We ran HISS on a Ge dangling bond (backed by three Ge) near the interface of GeO2 on Ge(001) (1.4 Å into the Ge from interface 2, Fermi level at the VBM of Ge, against H2 molecules) (remark: one site in one model; not checked against measurements) and found that its defect formation energy from the H-passivated site, charge state +1 is 0.98 eV, its defect formation energy from the H-passivated site, charge state 0 is 0.69 eV and its defect formation energy from the H-passivated site, charge state -1 is 1.04 eV. When a Si dangling bond (backed by three N) near the interface of SiO2 on Si3N4 (model 2) (2.4 Å into the amorphous Si3N4 from interface 2, Fermi level at the VBM of amorphous Si3N4, against H2 molecules) is calculated with DFT-HSE06 (remark: one site in one model; not checked against measurements), the defect formation energy from the H-passivated site, charge state +1 is 0.69 eV, the defect formation energy from the H-passivated site, charge state 0 is 1.81 eV and the defect formation energy from the H-passivated site, charge state -1 is 4.36 eV. We ran DFT-r2SCAN on a Si dangling bond (backed by three Si, a centre of the Pb family) near the interface of SiO2 on Si(001) under 1.5% biaxial compression (depth 0.9 Å in Si at interface 1, EF at the Si valence-band maximum, relative to isolated H2 molecules) (remark: one site in one model; not checked against measurements) and found that its defect formation energy from the H-passivated site, charge state 0 is 1.09 eV and its defect formation energy from the H-passivated site, charge state -1 is 1.55 eV.